{"compound": "Ca2PdAu", "space_group": "Fm-3m", "method": "DFT (r2SCAN)", "formation energy [eV/atom]": -0.75}
{"compound": "Lu₂CoS₂O₁₄Te₂", "space_group": "#2", "method": "r2SCAN+U shifted to the HSE06 gap", "onset of direct absorption at 1 per μm [eV]": 5.18, "theoretical onset above band gap [eV]": 0.59, "onset of direct absorption at 10 per μm [eV]": 5.87, "direct absorption at 589 nm [per μm]": 0.00, "efficiency of an ideal solar cell 0.5 μm thick by direct absorption [%]": 0.0}